Calculated properties

formula & system & method & remark & result \\
\hline
clean, distorted cubic TaN(100) surface & Cl atom (bonded to Mo, and to Ta of the surface; Cl-Mo 2.42 Å, Cl-surface Ta 2.40 Å) of intact adsorbed MoOCl4, at a coverage of 0.65/nm² & PBEsol ΔSCF on r2SCAN+rVV10 geometries & its lab check passed, but had no case like this; the thin slab distorts; the surface is metastable, as it has a lower form; partly dissociated, with a bond stretched by over 18%; the slab is probably too thin, so it may be 0.4 eV off; at best metastable, as a reacted form is lower & E$_{B}$(Cl 2p3/2) (E$_{F}$ = 0, calibrated to one experimental line) 199.38 eV \\
freestanding (001)-oriented ZrO$_{2}$ thin film 6 cation layers thick, cut from the ferroelectric orthorhombic Pca2_1 phase & polar c axis, 1 O²⁻ moved from the negative face to the positive face per 1×2 surface supercell of 53 Å² & r2SCAN+rVV10 & not checked against measurements; it may have no barrier to the lower form; only metastable & γ$_{surf}$ (mean of both faces) 2.11 J m-2; energy above the bulk monoclinic (P21/c) polymorph 620.1 meV per cation; excess energy over the most stable geometry identified for the same slab 48 meV per cation; vacuum level offset ΔE$_{vac}$ (positive polar face minus negative polar face) -0.55 eV \\